Computed values

compound; space group; system; theory; remark; overall reaction energy per removed atom [eV]
bulk solid phase of YF3; Pnma; etch reaction YF3(s) + 2 Hacac(g) → YF(acac)2(g) + 2 HF(g); rev-vdW-DF2//r2SCAN+rVV10; only r2SCAN+rVV10 has a lab check's verdict; 3.07
a-HfO2 with an areal fluorine density of 6.7×10¹⁴ cm⁻²; -; reaction Hf* + 4 F* + Hhfac(g) → Hf vacancy + HfF3(hfac)(g) + HF(g) at a top Hf atom (originally bonded to 5 F and 1 O), in-plane supercell area: 1.19 nm2; r2SCAN+rVV10; "this method missed its lab check on which materials etch; one patch of a glass that a learned potential made; the surface is metastable, as it has a lower form"; 4.18
non-crystalline AlF3; -; reaction Al* + 3 F* + 2 Ga(NMe2)3(g) → Al vacancy + AlF(NMe2)2(g) + 2 GaF(NMe2)2(g) at a top Al atom (originally bonded to 5 F), in-plane supercell area: 1.39 nm2; r2SCAN+rVV10; "this method missed its lab check on which materials etch; one site of one small amorphous model"; 4.93
(10-14) surface of NiCl2; -; reaction Ni* + 2 Cl* + HCOOH(g) → Ni vacancy + NiCl(HCOO)(g) + HCl(g) at a top Ni atom (originally bonded to 5 Cl), in-plane supercell area: 1.44 nm2; RPBE//r2SCAN+rVV10; r2SCAN+rVV10 missed its lab check on which materials etch; 1.87